Computed values

- subsurface O_i in Mo3Si(110) (Si termination), the most weakly bound atom of an adsorbed layer of 10.3 O atoms/nm² (7 per cell), with the others left on the surface, most stable site up to 2.15 Å deep: rev-vdW-DF2 (remark: metastable, as a structure with another adatom moved lies over 1 eV lower) O z-coordinate relative to the top atoms of the clean slab (positive towards vacuum) -0.72 Å, O–Mo NN distance 1.94 Å, shortest distance from this oxygen atom to another oxygen atom of the layer 2.65 Å, Bader charge on O -1.13 e
- subsurface interstitial O under the Si-terminated hexagonal MoSi2(10-11) surface, the most weakly bound atom of an adsorbed layer of 5.6 O atoms/nm² (4 per cell), with the others left on the surface, most stable site 2.15 to 4.3 Å deep: rev-vdW-DF2 O z-coordinate relative to the top atoms of the clean slab (positive towards vacuum) -3.36 Å, O–Si NN distance 1.69 Å, O–Mo NN distance 2.05 Å, shortest distance from this oxygen atom to another oxygen atom of the layer 4.49 Å, Bader charge on O -1.64 e
- subsurface interstitial O under the Ru(0001) surface, the most weakly bound atom of an adsorbed layer of 10.5 O atoms/nm² (6 per cell), with the others left on the surface, most stable site up to 2.15 Å deep: rev-vdW-DF2 O z-coordinate relative to the top atoms of the clean slab (positive towards vacuum) -1.13 Å, O–Ru NN distance 1.91 Å, shortest distance from this oxygen atom to another oxygen atom of the layer 3.29 Å, Bader charge on O -0.88 e
- atomic O on the Si-terminated TaSi2(10-12) surface, the most weakly bound atom of an adsorbed layer of 9.8 O atoms/nm² (10 per cell), with the others left on the surface, most stable site: rev-vdW-DF2 (remark: metastable, as a structure with one of the layer's atoms under the surface lies lower) O z-coordinate relative to the top atoms of the clean slab (positive towards vacuum) 0.14 Å, O–Si NN distance 1.69 Å, O–Ta NN distance 2.33 Å, shortest distance from this oxygen atom to another oxygen atom of the layer 2.38 Å, Bader charge on O -1.55 e